First-principles data

When a freestanding sheet of PtS₂ in P6₃mc, #186 (number of layers: 1) is calculated with rev-vdW-DF2, the absorptance of the freestanding film at 589 nm is 18.59 % and the absorptance of the freestanding film at 193 nm is 13.80 %.
We ran MVS on HgS(100) surface in Pmn2₁, #31 (15.3 Å slab) and found that its absorptance of the freestanding film at 589 nm is 1.387 % and its absorptance of the freestanding film at 193 nm is 25.24 %.
We ran HSE06+D3(BJ) on a sheet of NbO2I in Pnma (2 layers) and found that its absorptance of the freestanding film at 589 nm is 2.803 % and its absorptance of the freestanding film at 193 nm is 26.95 %.
When a (100) film of Rb2AuCuTe2 (about 8 Å thick (on the ordered crystal's own axes), with Cs for the outermost Rb) is calculated with HISS (remark: doubtful), the absorptance of the freestanding film at 589 nm is 0.005 %.